Simulation summary

[a calculation of effective masses (r²SCAN on HSE06's structure, without spin-orbit coupling)] LiZnGaO3 in C222: density-of-states mass of the electrons = 0.33 mₑ, density-of-states mass of the holes = 2.68 mₑ, mean hole mass = 2.36 mₑ, electrons' least distance to the next band, among the states near their edge = 3.42 eV, electron mass in the lightest direction = 0.33 mₑ, electron mass in the heaviest direction = 0.36 mₑ
[Boltzmann equation in PET-MAD, on a structure that the potential relaxed and DFT didn't] ZrSnO4 in Pmma, temperature: 300, grain: 20: mean lattice thermal conductivity in grains of 20 nm at 300 K by the Boltzmann equation in a learned potential = 7.42 W/(m K)
[DFT-r2SCAN] PtBe2Al in Fm-3m, (100) surface: surface energy = 1.1 J/m²
[DFT-r2SCAN] Ti6OsSi in Pm-3: net magnetic moment = 0.5 μB per atom
[DFT-PBEsol] NiGa2 in Fm-3m: net magnetic moment = 0.0 μB per atom
[DFT-r2SCAN] Ga2CN in P-4m2, (201) surface: surface energy = 0.7 J/m²
[DFT-r2SCAN] ScAsS in P3m1: energy above competing phases = 80 meV/atom, states at Fermi level = 0.22 per eV per atom
[r²SCAN+rVV10] TlSn2Br5 in Pna21: calculated band gap = 2.6 eV
[r²SCAN+rVV10] W3Si4O8S6 in P-62m: bulk modulus = 66 GPa
[DFT-r2SCAN] LiPt2Al4 in R-3m: formation energy = -0.9 eV per atom
[DFT-r2SCAN] MgI2 in P42/mnm: net magnetic moment = 0.0 μB per atom
[DFT-r2SCAN] PtZn3 in Pm-3m, (211) surface: work function = 4.5 eV
[DFT-r2SCAN] Sc5Si3N in P63/mcm: width of the hyperbolic range of photon energy = 0.00 eV, chroma C* = 3, lightness L* = 74, redness a* = 3, yellowness b* = 2, share of sunlight that a flat surface absorbs = 50 %
[AMSET without the carriers' screening of phonons (r²SCAN's bands fitted to HSE06's, with spin-orbit coupling)] TlCuO in I-4m2, temperature: 600, bands: hse06, carriers: electrons, doping: 19: Seebeck coefficient with 10¹⁹ electrons per cm³ at 600 K by AMSET = -369 μV/K, peak power factor with electrons at 600 K by AMSET = 6.9 μW/(cm K²), peak power factor with electrons at 600 K by AMSET along the best axis = 17.3 μW/(cm K²), ratio of the best axis's peak power factor with electrons at 600 K by AMSET to the worst axis's at that doping = 6.5, peak figure of merit with electrons at 600 K for an assumed lattice = 0.30
[r²SCAN+rVV10] SiSeS in Pmmn: calculated band gap = 0.9 eV
[DFT-r2SCAN] ScMgB4 in Immm: formation energy = -0.5 eV per atom